DFT results

crystal & symmetry & theory & result \\
\hline
Y2MgZn4Al3 & P-4m2 & r2SCAN & dNN(Zn–Al) 2.41 Å; dNN(Mg–Zn) 2.61 Å; dNN(Y–Al) 3.17 Å \\
EuFe2AsN & Cmcm & r2SCAN & dNN(Fe–N) 1.85 Å; dNN(Fe–As) 2.46 Å; dNN(Eu–N) 2.63 Å \\
BaNpO3 & Pm-3m & r²SCAN+U & dNN(Np–O) 2.22 Å; dNN(Ba–O) 3.14 Å \\
La2YS3 & I4/mmm & r2SCAN & dNN(Y–S) 2.76 Å; dNN(La–S) 2.90 Å \\
Sr2MgGa2 & C2/m & r2SCAN & nearest-neighbour Ga–Ga distance 2.54 Å; dNN(Mg–Ga) 2.86 Å; dNN(Sr–Ga) 3.35 Å; dNN(Sr–Mg) 3.39 Å \\
BaAu2ZnIn & I-4m2 & r2SCAN & dNN(Au–In) 2.75 Å; dNN(Au–Zn) 2.75 Å; dNN(Ba–Au) 3.52 Å \\
WNiPt3 & C2/c & r2SCAN & dNN(W–Pt) 2.68 Å; nearest-neighbour Pt–Pt distance 2.69 Å; dNN(Ni–Pt) 2.70 Å \\
V2Pd5Au5 & P-1 & r2SCAN & dNN(V–Pd) 2.69 Å; nearest-neighbour Au–Au distance 2.78 Å; dNN(Pd–Au) 2.79 Å \\
Ba2SiSe4 & P21/c & r²SCAN+rVV10 & dNN(Si–Se) 2.27 Å; dNN(Ba–Se) 3.18 Å \\
Y4GeBi2 & I-42d & r²SCAN+rVV10 & dNN(Y–Ge) 2.88 Å; dNN(Y–Bi) 3.09 Å \\
AgSn5 & Cmmm & r2SCAN & dNN(Ag–Sn) 2.96 Å; nearest-neighbour Sn–Sn distance 3.20 Å \\
UWC2 & Pnma & r2SCAN & dNN(W–C) 2.13 Å; dNN(U–C) 2.39 Å \\
Mn3Ni4Al & I4/mmm & r2SCAN & dNN(Mn–Ni) 2.51 Å; dNN(Ni–Al) 2.51 Å \\
Sr8Ag2Zn & Cm & r2SCAN & dNN(Sr–Ag) 3.23 Å; dNN(Sr–Zn) 3.32 Å \\
La2Ir4PdGe3 & P-4m2 & r2SCAN & dNN(Ir–Ge) 2.44 Å; dNN(Ir–Pd) 2.61 Å; dNN(La–Ir) 3.16 Å \\
SnGeSe4 & P-42c & r²SCAN+rVV10 & dNN(Ge–Se) 2.37 Å; dNN(Sn–Se) 2.55 Å \\
Y6ScIn & P4/mmm & r2SCAN & dNN(Y–In) 3.48 Å; dNN(Y–Sc) 3.48 Å; nearest-neighbour Y–Y distance 3.48 Å \\
Ag2MgCl6 & P21/c & r²SCAN+rVV10 & dNN(Mg–Cl) 2.43 Å; dNN(Ag–Cl) 2.44 Å \\
Fe2Co3Ir4 & C2/m & r2SCAN & dNN(Fe–Co) 2.47 Å; dNN(Fe–Ir) 2.55 Å; dNN(Co–Ir) 2.58 Å \\
Eu2PdAuIn4 & Amm2 & r2SCAN & dNN(Pd–In) 2.79 Å; dNN(Au–In) 2.83 Å; dNN(Eu–Pd) 3.07 Å; dNN(Eu–Au) 3.12 Å \\
BaNdReN4 & P21/m & r2SCAN & dNN(Re–N) 1.79 Å; dNN(Nd–N) 2.44 Å; dNN(Ba–N) 2.77 Å \\
SrMg2Pd2 & I4/mmm & r2SCAN & dNN(Mg–Pd) 2.61 Å; dNN(Sr–Pd) 3.38 Å \\
C4H8Cd3N6O10S2 & P21/c & r²SCAN+rVV10 & dNN(O–H) 0.98 Å; dNN(C–H) 1.08 Å; dNN(C–N) 1.32 Å; dNN(O–S) 1.46 Å; dNN(Cd–N) 2.19 Å \\
Nb5Se8 & C2/m & r2SCAN & dNN(Nb–Se) 2.54 Å \\